| Formula | Space group | System | Theory | Remark | Result |
|---|---|---|---|---|---|
| Nb4Mo3Ni2 | P-3m1 | uniaxial [1-100] strain of -1.5% | optB86b-vdW | - | DOS within ~0.2 eV of EF 1.110 states/eV per atom |
| CaRh3Ge2 | P6/mmm | [0001] axis strained by -3%, remaining dimensions unchanged | HSE | doubtful: differences from other cells or methods may come from unequal k-meshes, smearings or other settings | DOS within ~0.2 eV of EF 0.261 states/eV per atom |
| Lu4GeAsSe2 | P2/m | - | GGA-PBEsol | - | DOS within ~0.2 eV of EF 0.212 states/eV per atom |
| Pd2CuSn | Pmmn | - | MS0 | - | DOS within ~0.2 eV of EF 0.383 states/eV per atom |
| TcCl6 | P-31m | - | rev-vdW-DF2 | - | DOS within ~0.2 eV of EF 0.630 states/eV per atom; spin polarization near EF 59.38 %; max. atomic spin moment ms 0.799 Bohr magnetons |
| Ir4CoAl5 | P4/mmm | - | MN15-L | - | DOS within ~0.2 eV of EF 0.208 states/eV per atom; spin polarization near EF 39.29 %; max. atomic spin moment ms 0.865 Bohr magnetons |
| Mo2SnSe6 | Cm | - | LDA | - | DOS within ~0.2 eV of EF 0.330 states/eV per atom |
| Pd2CuGa | P4/mmm | (001) biaxial strain, ε = +0.8% | MGGAC | - | DOS within ~0.2 eV of EF 0.194 states/eV per atom; mean carrier speed at the Fermi energy 6.429 10⁵ m/s |
| TiPt8 | I4/mmm | uniaxial [001] strain of +0.5% | r²SCAN | - | DOS within ~0.2 eV of EF 0.894 states/eV per atom; strain energy Es 0.180 meV/atom; applied uniaxial stress (σ > 0 for tension) 0.825 GPa |
| ScAgNiGa | P-3m1 | - | revTPSS | - | DOS within ~0.2 eV of EF 0.526 states/eV per atom |
| FeCoPdNi | P2/m | (001) plane strained biaxially by +1%, remaining dimensions unchanged | AM05 | - | DOS within ~0.2 eV of EF 0.978 states/eV per atom; mean carrier speed at the Fermi energy 3.059 10⁵ m/s; spin polarization near EF -69.43 %; max. atomic spin moment ms 2.837 Bohr magnetons |
| Zr6MnSn2 | P-62m | pressure: 8 GPa | HSE | - | DOS within ~0.2 eV of EF 0.827 states/eV per atom |
| Ti3Ag3Co2 | R-3m | - | GGA-PBEsol | - | DOS within ~0.2 eV of EF 1.155 states/eV per atom |
| FeMnNi3 | Cmcm | - | GGA-PBEsol | doubtful: the run may have ended in a false, metastable or unconverged electronic or spin state | DOS within ~0.2 eV of EF 0.887 states/eV per atom; spin polarization near EF -44.04 %; max. atomic spin moment ms 3.201 Bohr magnetons |
| Sr2CuPd3P4 | P-4m2 | - | HSE | - | DOS within ~0.2 eV of EF 0.306 states/eV per atom |
| CdGa2 | I4/mmm | with the lattice vectors of InGa2 | GGA-PBEsol | - | DOS within ~0.2 eV of EF 0.399 states/eV per atom; mean carrier speed at the Fermi energy 11.69 10⁵ m/s; elastic stiffness constant C11 33.72 GPa; elastic stiffness constant C12 40.98 GPa; elastic stiffness constant C13 44.98 GPa; elastic stiffness constant C33 45.15 GPa |